First-principles data

compound & symmetry & functional & result \\
\hline
TmDyK$_2$S$_4$ & P2/m, #10 & r²SCAN+rVV10 & first-neighbor distance r(Tm–S) 2.72 Å; first-neighbor distance r(Dy–S) 2.74 Å; first-neighbor distance r(K–S) 3.14 Å \\
Na3I2Br & Immm & r²SCAN+rVV10 & first-neighbor distance r(Na–Br) 2.99 Å; first-neighbor distance r(Na–I) 3.13 Å \\
Ti$_{10}$GeBi$_6$ & P$\bar{3}$1m, #162 & r²SCAN & first-neighbor distance r(Ti–Ge) 2.58 Å; nearest-neighbour Ti–Ti distance 2.80 Å; first-neighbor distance r(Ti–Bi) 2.83 Å \\
CdAmCsPo$_3$ & Cmcm, #63 & r²SCAN+rVV10 & first-neighbor distance r(Cd–Po) 2.90 Å; first-neighbor distance r(Am–Po) 3.25 Å; first-neighbor distance r(Cs–Po) 3.85 Å \\